First-principles data

β-MoSi2 | PET-MAD-S 1.6 (machine-learned potential) | min. optical phonon freq. at Γ (imag. as negative) 195.2 cm-1
CuPt-ordered Ga0.5Al0.5As, -3% axial strain in the [0001] direction | GFN1-xTB (tight binding) | min. optical phonon freq. at Γ (imag. as negative) 39.02 cm-1
CdI2-type HfSe2, biaxial ε_∥ = -0.75%, (0001) plane | PBE+D3(BJ) | min. optical phonon freq. at Γ (imag. as negative) 99.72 cm-1
ordered InSe0.5S0.5, 2D slab | PBEsol | min. optical phonon freq. at Γ (imag. as negative) 41.02 cm-1
Cd2SeTe (space group R3m), -1.2% biaxial strain in the (0001) plane | PET-OMat-S+D3(BJ) (machine-learned potential) | min. optical phonon freq. at Γ (imag. as negative) 24.84 cm-1
Sn3Pb2C5 (space group C2, monoclinic) | MACE-MPA-0 (machine-learned potential) | min. optical phonon freq. at Γ (imag. as negative) 69.90 cm-1
MoS2, 2D slab, -0.8% in-plane uniaxial strain perpendicular to the shortest lattice vector | LDA | min. optical phonon freq. at Γ (imag. as negative) 288.6 cm-1
HfSi7C8 (space group P3m1, trigonal) | SevenNet-l3i5 (machine-learned potential) | min. optical phonon freq. at Γ (imag. as negative) 44.14 cm-1